First-principles data

Task: estimate the DFT (r2SCAN) result for the antiphase boundary with (110) as its boundary plane in BAs (space group No. 216) (after in-plane rigid-body translation from the ideal structure, hole concentration 10×10²⁰ cm⁻³).
Answer: dilatation normal to the fault plane 0.005 Å